amorphous InGaZnO4 (cooled at 3 K/ps), O atom (bonded to 1 In, 1 Ga and 2 Zn; 2.98 Å from the defect) at interstitial H (charge -1; as a hydroxyl; nearest metals Zn at 2.5 Å, Zn at 2.6 Å, Ga at 2.7 Å, Zn at 2.8 Å and Ga at 3.2 Å) by DFT-r2SCAN (remark: not checked against measurements; a learned potential made the glass; metals trap two of the electrons, and in HSE06 such forms are almost never as stable as charge +1; includes a lasting rearrangement of the glass; without the cell's charged background, about 0.2 eV higher per unit of positive charge; with the core hole its sign may differ) => O 1s binding energy shift in the initial-state approximation, relative to the O mean in the pristine film 0.18 eV, O 1s BE shift (initial state only, same atom, defective minus pristine) -0.11 eV